compound	symmetry	case	theory	remark	result
TiPdSi	Pnma	-	HSE06	-	average volume per atom 14.6 Å^3/atom
Sc5Pb4	C2/m	-	rVV10	doubtful: it includes the strain energy of another functional's geometry	formation energy from the elements -0.31 eV per atom
Mg₂PbHg₄S₇	R3m	-	PBEsol	-	average volume per atom 25.7 Å^3/atom
alpha-Ti₂O₃	-	-	GFN1-xTB (tight binding)	-	density of electronic states g(E) within roughly 0.2 eV on either side of the Fermi level 1.879 states/eV per atom
Mn₁₆SnGe	C2/m	-	PBEsol	-	density of electronic states g(E) within roughly 0.4 eV on either side of the Fermi level 1.207 states/eV per atom; isotropic shear modulus μ (Hill approximation) 111.5 GPa; Young's modulus (Voigt–Reuss–Hill average) 292.3 GPa; ν (Hill average) 0.311; vL (polycrystal) 6.759 km s⁻¹; polycrystalline transverse sound velocity 3.538 km s⁻¹
Ni₃GeTe₂	P6₃/mmc	-	vdW-DF3-opt2	-	density of electronic states g(E) within roughly 0.4 eV on either side of the Fermi level 0.601 states/eV per atom
Na₆Si₂O₇	P2/c	+2% biaxial strain parallel to (001), zero out-of-plane strain	r2SCAN+D3(BJ)	-	calculated min. direct gap 3.909 eV
Ti₂FeCo₂	Immm	-	PBEsol	-	average volume per atom 12.7 Å^3/atom
ZnCl₂	-	sheet, +1.5% in-plane biaxial strain	LDA	-	E_strained − E_unstrained 3.251 meV per atom; mean in-plane stress (σxx + σyy)/2 (negative in compression) 0.958 N/m
ReAl	Pm3̄m	keeping the MnAl lattice	r2SCAN	-	density of electronic states g(E) within roughly 0.2 eV on either side of the Fermi level 0.994 states/eV per atom; average Fermi velocity 5.893 10⁵ m/s
Sn2TiS3Te3	P3m1	-	HSE06	doubtful: it includes the strain energy of another functional's geometry	formation energy from the elements -0.48 eV per atom
ZrTiSi	P4/nmm	-	r2SCAN+rVV10	-	density of electronic states g(E) within roughly 0.2 eV on either side of the Fermi level 0.740 states/eV per atom
InScGe2O7	C2	-	MACE-MPA-0+D3(BJ) (machine-learned potential)	-	frequency of the lowest Γ-point optical mode (negative values denote imaginary frequencies) 28.13 cm^-1
Ag₅Cu₃	P2/m	-	AM05	doubtful: it includes the strain energy of another functional's geometry	formation energy from the elements 0.07 eV per atom
Mo2NiCuAl6	Amm2	-	HSE06	-	calculated VBM–CBM gap 0.00 eV
CoCr₂Se₄	C2/m	biaxially strained by -1.5% in the (001) plane	MACE-MPA-0 (machine-learned potential)	-	E_strained − E_unstrained 3.169 meV per atom; average in-plane stress (tensile positive) -1.861 GPa